formula  case  functional  remark  result
RuH2(PF3)3(ads) on CO-precovered Ru(0001) with a CO areal density of 5.7 × 10^14 cm⁻²  surface cell area 1.59 nm²  optB88-vdW//rev-vdW-DF2  the same calculation in rev-vdW-DF2 missed its lab check on clean surfaces  formation energy referenced to solid Ru and gas-phase HF, PH3 and H2 -8.53 eV
CCHC/Al3Ta(110) (Al-terminated)  -  RPBE//rev-vdW-DF2  the same calculation in rev-vdW-DF2 missed its lab check  E_f (vs. CH4(g), H2(g)) 5.32 eV
SiClI bound to the silicon-terminated (10-11) face of hexagonal-phase MoSi2  -  RPBE//rev-vdW-DF2  the same calculation in rev-vdW-DF2 missed its lab check; the surface itself rearranges  formation energy w.r.t. HCl(g) + SiH4(g) + HI(g) + H2(g) -1.67 eV
F-doped amorphous In-Zn-O (one F_O, In:Zn = 5:1)  for EF at the conduction band minimum and ½F2 and ½O2 reservoirs, at the oxygen site formerly bound to indium at 2.04, 2.06 and 2.08 Å  HISS  a learned potential made the glass; not checked against measurements; one site in one model; the ion has left its site, so it's more like an interstitial near a neutral vacancy  formation energy in charge state -1 -0.06 eV